Simulation summary

* BaGe2Zn3 (#12): r2SCAN Ba-5d N(EF) per eV per Ba atom 0.20, Zn-3d N(EF) per eV per Zn atom 0.008, Ge-4s N(EF) per eV per Ge atom 0.035, Ge-4p N(EF) per eV per Ge atom 0.23
* Cs3NaTe2 (Ibam): HSE06 calculated direct gap Eg^dir 2.71 eV, bandgap calculated with spin–orbit coupling (SOC) 2.49 eV, calculated SOC-corrected minimum direct gap 2.54 eV